BaPt2GeSi [P4/nmm] was studied in r²SCAN, where its Fermi-level density of states g(EF) in the presence of SOC equals 0.47 per eV per atom.

Rb2Pt3PuO12 [R-3m] was studied in r²SCAN, where its Fermi-level density of states g(EF) in the presence of SOC equals 0.19 per eV per atom.